Simulation summary

Within r2SCAN+rVV10, the reaction C3H10NSi* → CH3* + C2H7NSi* at a full inhibitor layer of hexamethyldisilazane (bound by SiMe3(NHSiMe3) → SiC3H10N* + SiC3H9*; 1.3 per nm²) on Mo (110), bare (supercell area of 1.54 nm²) (remark: this method missed its lab check on layers' densities and losses; the products may lie far above their lowest places) is found to have a reaction energy with products adsorbed of -0.58 eV.

The reaction SiC3H9* + Cl* → SiC2H6Cl* + CH3* at a full inhibitor layer of chlorotrimethylsilane (bound by SiMe3Cl → SiC3H9* + Cl*; 2.2 per nm²) on clean TiN(100) surface (supercell area of 1.78 nm²) was studied in transition-state theory on optB88-vdW//r2SCAN+rVV10 (remark: r2SCAN+rVV10 missed its lab check on layers' densities and losses; with estimated vibrations), where its Arrhenius activation energy for the forward reaction (250 °C) equals 0.92 eV, its log10 of the first-order rate constant of the forward reaction in s⁻¹ at 250 °C equals 4.6 and its log10(forward TOF / s⁻¹) at 250 °C, without the back reaction equals 4.6.

Within transition-state theory on HSE06-D3(BJ)//r2SCAN+rVV10, the reaction O-[C3H9Si]* + HfCl4 → O-HfCl3* + [C3H9Si]Cl at a full inhibitor layer of (dimethylamino)trimethylsilane (bound by SiMe3(NMe2) + H* → SiC3H9* + C2H7N; 2.8 per nm²), less one molecule per cell, on hydroxylated wurtzite ZnO(0001), with 5.6 bridging OH per nm² (1.44 nm² cell, gas at 10 Pa) (remark: not checked against measurements; an unconfirmed saddle; other bonds change too; the polar slab has an unscreened field; with estimated vibrations) is found to have a log10 of the net rate per site in s⁻¹ at 150 °C, for this reaction in the absence of competing ones of -17.2, a log10 of the net rate per site in s⁻¹ at 250 °C, for this reaction in the absence of competing ones of -11.4 and a log10 of the net rate per site in s⁻¹ at 350 °C, for this reaction in the absence of competing ones of -7.5.

The reaction O-[C3H9Si]* + MoO2(acac)2 → O-MoO(acac)2(O[C3H9Si])* (MoO2(acac)2 = bis(acetylacetonato)dioxomolybdenum) at a full inhibitor layer of (dimethylamino)trimethylsilane (bound by SiMe3(NMe2) + H* → SiC3H9* + C2H7N; 2.7 per nm²) on OH-terminated amorphous Al2O3 (7.2 OH nm⁻²) (1.11 nm² slab cell, gas phase at 10 Pa) was studied in transition-state theory on rev-vdW-DF2//r2SCAN+rVV10 (remark: not checked against measurements; one patch of a glass that a learned potential made; the product can fall back, so it assumes a further step that takes 1 s; the slab has a lower form; with estimated vibrations), where its log10 of the net rate per site in s⁻¹ at 150 °C, for this reaction in the absence of competing ones equals -23.4, its log10 of the net rate per site in s⁻¹ at 250 °C, for this reaction in the absence of competing ones equals -22.3 and its log10 of the net rate per site in s⁻¹ at 350 °C, for this reaction in the absence of competing ones equals -21.6.

The reaction Hf(NMe2)4 → C8H23HfN4* + H* (by C-H scission, on the surface's metal atoms; Hf(NMe2)4 = tetrakis(dimethylamido)hafnium) at a full inhibitor layer of butanethiol (bound by BuSH → C4H9S* + ½ H2; 5.3 per nm²) on W(110) with a (2×1) array of threefold-coordinated O adatoms at a coverage of 0.5 ML (1.70 nm² slab cell, gas phase at 10 Pa) was studied in transition-state theory on r2SCAN+rVV10 (remark: not checked against measurements; from a constrained structure, not a true saddle; with estimated vibrations), where its Arrhenius activation energy of the surface reaction starting from the adsorbed state at 250 °C equals 3.84 eV, its log10(ν / s⁻¹) of the reaction out of the adsorbed state at 250 °C equals 8.1, its log10 of the forward rate constant from the adsorbed state (s⁻¹) at 250 °C equals -28.8 and its log10 of the reactive sticking coefficient at 250 °C equals -42.8.

The reaction Ru(PhEt)* + H2 → RuH(PhEt·H)* on amorphous MoO3 with 4.1 OH per nm² (a model of molybdenum's native oxide), carrying the product of Ru(PhEt)(Et-chd) → Ru(PhEt)* + Et-chd (1.46 nm² slab cell, gas phase at 10 Pa) was studied in transition-state theory on HSE06-D3(BJ)//r2SCAN+rVV10 (remark: not checked against measurements; a lower path may exist; a structure isn't fully relaxed; an approximate top, which may be no true saddle; includes a rearrangement of the surface; its electronic state is in doubt; one patch of a glass that a learned potential made; the precursor's own reaction is doubtful; the product can fall back, so it assumes a further step that takes 1 s; with estimated vibrations), where its log10 of the net rate per site in s⁻¹ at 150 °C, for this reaction in the absence of competing ones equals -6.9, its log10 of the net rate per site in s⁻¹ at 250 °C, for this reaction in the absence of competing ones equals -7.6, its log10 of the net rate per site in s⁻¹ at 350 °C, for this reaction in the absence of competing ones equals -8.1 and its log10 of the net rate per site in s⁻¹ at 450 °C, for this reaction in the absence of competing ones equals -8.4.

The reaction Ru(EtCp)(dmpd) → C14H19Ru* + H* (by C-H scission; Ru(EtCp)(dmpd) = (2,4-dimethylpentadienyl)(ethylcyclopentadienyl)ruthenium) at a full inhibitor layer of butanethiol (bound by BuSH → C4H9S* + ½ H2; 6.1 per nm²) on Cu (111), bare (supercell area of 1.48 nm²) was studied in r2SCAN+rVV10 (remark: not checked against measurements; a surface atom is drawn up, over an unknown barrier; from a constrained structure, not a true saddle; includes a rearrangement of the surface; the inhibitors move aside, over an unknown barrier), where its energy of the transition state with respect to the separated reactants equals 4.13 eV, its activation energy from the adsorbed state equals 4.56 eV and its ETS(inhibited) − ETS(uninhibited), each at its best site equals 4.21 eV.

Trimethylindium adsorbed on a full inhibitor layer of butanethiol (bound by BuSH + OH* → C4H9S* + H2O; 3.3 per nm²) on OH-terminated amorphous HfO2 (6.7 OH nm⁻²) (supercell area of 1.19 nm²) was studied in transition-state theory on ωB97M-V//r2SCAN+rVV10 (remark: not checked against measurements; one patch of a glass that a learned potential made; with estimated vibrations), where its molecular desorption activation energy from the local Arrhenius slope at 250 °C equals 0.93 eV, its log10(k_des/s⁻¹) for molecular desorption at 150 °C equals 8.0, its log10(k_des/s⁻¹) for molecular desorption at 250 °C equals 10.1 and its log10(k_des/s⁻¹) for molecular desorption at 350 °C equals 11.5.

Within transition-state theory on optB88-vdW//r2SCAN+rVV10 (no better than guessing on published processes), the initial uptake of bis(N,N'-diisopropylacetamidinato)manganese with no inhibitor on bare (100) face of TiN vs. amorphous SiO2 with 4.1 OH per nm² (precursor supplied at 10 Pa) (remark: r2SCAN+rVV10 missed its lab check on sticking probabilities; first steps on ideal surfaces, not a film's selectivity; one patch of a glass that a learned potential made; the slab has a lower form; this approach missed its lab check on selectivity; uptake on SiO2 may be too high; uptake on TiN(100) may be too high) is found to have a decades of uptake selectivity, TiN(100) over SiO2, at 150 °C of 0.0, a decades of uptake selectivity, TiN(100) over SiO2, at 250 °C of 0.0 and a decades of uptake selectivity, TiN(100) over SiO2, at 350 °C of 0.0.

Within transition-state theory on r2SCAN+rVV10, the reaction [C10H22Si]H* + RuO4 → [C10H22Si]ORuO2(OH)* at a full inhibitor layer of (dimethylamino)dimethyl(octyl)silane (bound by SiMe2(nOct)(NMe2) + H* → SiC10H23* + C2H7N; 2.8 per nm²), less one molecule per cell, on OH-terminated amorphous SiO2 (4.1 OH nm⁻²) (1.45 nm² slab cell, gas phase at 10 Pa) (remark: not checked against measurements; one patch of a glass that a learned potential made; the reference layer relaxed to a lower form; the slab has a lower form; with estimated vibrations) is found to have an Arrhenius activation energy of the surface reaction starting from the adsorbed state at 250 °C of 0.86 eV, a log10(ν / s⁻¹) of the reaction out of the adsorbed state at 250 °C of 12.5, a log10 of the forward rate constant from the adsorbed state (s⁻¹) at 250 °C of 4.2, a lg(k_rev/s⁻¹), T = 250 °C of -2.3 and a log10 of the reactive sticking coefficient at 250 °C of -7.9.

The reaction SiH2(NEt2)2 → SiH(NEt2)2* + H* (SiH2(NEt2)2 = bis(diethylamino)silane) at a full inhibitor layer of butanethiol (bound by BuSH → C4H9S* + ½ H2; 5.7 per nm²) on bare Ru(0001) (1.57 nm² cell, gas at 10 Pa) was studied in transition-state theory on optB88-vdW//r2SCAN+rVV10 (remark: not checked against measurements; a surface atom is drawn up, over an unknown barrier; from a constrained structure, not a true saddle; the final products' energy is unknown; the inhibitors move aside, over an unknown barrier; with estimated vibrations), where its log10 of the net rate per site in s⁻¹ at 150 °C, for this reaction in the absence of competing ones equals -63.5, its log10 of the net rate per site in s⁻¹ at 250 °C, for this reaction in the absence of competing ones equals -52.0 and its log10 of the net rate per site in s⁻¹ at 350 °C, for this reaction in the absence of competing ones equals -44.2.

The reaction N-H* + Hf(NMe2)4 → N-Hf(NMe2)3* + HNMe2 (Hf(NMe2)4 = tetrakis(dimethylamido)hafnium) at a full inhibitor layer of butanethiol (bound by BuSH + NH2* → C4H9S* + NH3; 3.4 per nm²), less one molecule per cell, on Si(100)-2×1 fully covered by H–Si–Si–NH2 dimers with the same orientation along the row (1.18 nm² slab cell, gas phase at 10 Pa) was studied in transition-state theory on r2SCAN+rVV10 (remark: not checked against measurements; an unconfirmed saddle; the separated products may be too high; with estimated vibrations), where its log10 of the net rate per site in s⁻¹ at 150 °C, for this reaction in the absence of competing ones equals -6.7, its log10 of the net rate per site in s⁻¹ at 250 °C, for this reaction in the absence of competing ones equals -6.7 and its log10 of the net rate per site in s⁻¹ at 350 °C, for this reaction in the absence of competing ones equals -6.7.

H2 adsorbed on a full inhibitor layer of 3-hexyne (bound by hexyne → C6H9* + ½ H2; 3.0 per nm²) on Pt (111), bare (supercell area of 1.67 nm²) was studied in transition-state theory on r2SCAN+rVV10 (remark: this method missed its lab check on layers' densities and losses), where its log10(A_des / s⁻¹) for molecular desorption at 250 °C equals 12.2, its log10(k_des/s⁻¹) for molecular desorption at 150 °C equals 12.4, its log10(k_des/s⁻¹) for molecular desorption at 250 °C equals 12.4, its log10(k_des/s⁻¹) for molecular desorption at 350 °C equals 12.3 and its log10(k_des/s⁻¹) for molecular desorption at 450 °C equals 12.3.

Within optB88-vdW//r2SCAN+rVV10, the reaction O-H* + Ru(tmm)(CO)3 → O-Ru(CO)3(tmm·H)* (Ru(tmm)(CO)3 = tricarbonyl(trimethylenemethane)ruthenium) at a full inhibitor layer of ethanol (bound by EtOH + OH* → C2H5O* + H2O; 5.7 per nm²), less one molecule per cell, on wurtzite-structure (B4) CoO(0001) with 5.7 bridging OH per nm², standing in for the native oxide of cobalt (supercell area of 1.40 nm²) (remark: not checked against measurements; a higher saddle may lie on the way; from a constrained structure, not a true saddle; the constraint may raise the top; this method nearly closes the oxide's gap) is found to have an energy of the transition state with respect to the separated reactants of 2.16 eV, an activation energy from the adsorbed state of 2.65 eV and an ETS(inhibited) − ETS(uninhibited), each at its best site of 2.00 eV.

Within optB88-vdW//r2SCAN+rVV10, the reaction HfCpCl3 → C5H4Cl3Hf* + H* (by C-H scission, with the H going to the surface's N; HfCpCl3 = trichloro(cyclopentadienyl)hafnium) on clean c-TaN(100), distorted (supercell area of 1.54 nm²) (remark: not checked against measurements; a structure isn't fully relaxed; its electronic state is in doubt; the ideal slab's distortion is peculiar to this cell) is found to have an energy change from isolated reactants to adsorbed products, surface annealed of -2.62 eV.

The reaction MoO2Br* + H2 → (MoO2Br·H2)* (with its H-H bond parted) on amorphous WO3 with a surface OH density of 4.1 per nm², a proxy for native tungsten oxide, with the product of O-H* + MoO2Br2 → O-MoO2Br* + HBr in place (1.46 nm² slab cell, gas phase at 10 Pa) was studied in transition-state theory on rev-vdW-DF2//r2SCAN+rVV10 (remark: not checked against measurements; a spin crossing wasn't calculated; one patch of a glass that a learned potential made; the path was followed in a higher electronic state; with estimated vibrations), where its log10 of the forward rate constant from the adsorbed state (s⁻¹) at 250 °C equals -6.2.

Within transition-state theory on optB88-vdW//r2SCAN+rVV10, MoF6 adsorbed on (0001) face of beta-Si3N4 with a mixed termination of 6.0 Cl and 6.0 NH per square nanometre (supercell area of 1.50 nm²) (remark: not checked against measurements) is found to have a log10(k_des/s⁻¹) for molecular desorption at 150 °C of 12.9.

Within optB88-vdW//r2SCAN+rVV10, the reaction Si-H* + Hf(NEtMe)4 → Si-Hf(NEtMe)3* + HNEtMe (Hf(NEtMe)4 = tetrakis(ethylmethylamido)hafnium) on Si0.5Ge0.5(100)-(2×1), with one H on each dimer atom (1.22 nm² cell) (remark: r2SCAN+rVV10 missed its lab check on barriers; one random arrangement of the alloy) is found to have an energy of the transition state with respect to the separated reactants of -0.50 eV.

Within HSE06-D3(BJ)//r2SCAN+rVV10, the reaction O-[C3H9Si]* + Ru(EtCp)2 → O-Ru(EtCp)* + [C3H9Si]EtCp (Ru(EtCp)2 = bis(ethylcyclopentadienyl)ruthenium) at a full inhibitor layer of (dimethylamino)trimethylsilane (bound by SiMe3(NMe2) + H* → SiC3H9* + C2H7N; 2.3 per nm²), less one molecule per cell, on hydroxylated rutile-type SnO2(110) with 4.7 μ1-OH and 4.7 μ2-OH per nm² (supercell area of 1.29 nm²) (remark: not checked against measurements; a product has no bond to the surface, and might desorb; its electronic state is in doubt; may be too low, as electrons probably enter the slab's coarsely sampled conduction band; other bonds change too; sensitive to the slab's thickness) is found to have an overall reaction energy, separated reactants to separated products of 4.94 eV.

The reaction Hf(NMe2)4 → C8H23HfN4* + H* (by C-H scission; Hf(NMe2)4 = tetrakis(dimethylamido)hafnium) at a full inhibitor layer of bis(dimethylamino)dimethylsilane (bound by SiMe2(NMe2)2 → SiC4H12N* + C2H6N*; 1.3 per nm²) on bare (001) face of TiSi2 in the C54 structure (Strukturbericht notation) (1.57 nm² slab cell, gas phase at 10 Pa) was studied in transition-state theory on rev-vdW-DF2//r2SCAN+rVV10 (remark: not checked against measurements; the slab has a lower form; with estimated vibrations), where its log10 of the forward rate constant from the adsorbed state (s⁻¹) at 250 °C equals -5.6 and its log10 of the reactive sticking coefficient at 250 °C equals -20.0.